Computed values

O vacancy with added N near the interface of monoclinic HfO2(001) on amorphous SiO2, within monoclinic HfO2, 0.2 Å away from interface no. 1
functional: TASK
remark: one site in one model; includes a wider rearrangement of the stack; the same calculation in HSE06 missed its lab check
thermodynamic transition level ε(+3/+2) referenced to the valence band maximum of monoclinic HfO2: 1.16 eV
thermodynamic transition level ε(+2/+1) referenced to the valence band maximum of monoclinic HfO2: 1.53 eV
thermodynamic transition level ε(+1/-1) referenced to the valence band maximum of monoclinic HfO2: 2.11 eV